First-principles data

At the MS-B86bl level, MgSnP2O8 (space group C2/m) (remark: doubtful: it includes the strain energy of another functional's geometry) shows a formation energy of -2.13 eV per atom.
At the HSE06+D3(BJ) level, Pd2GeS6 (space group C2/m) shows an onset energy of strong light absorption (abs. coeff. 10/μm) of 1.755 eV, a R at 589 nm of 45.55 %, a n at 589 nm of 4.756, an extinction coefficient at 589 nm of 1.345, a n at 193 nm of 1.851 and an extinction coefficient at 193 nm of 1.110.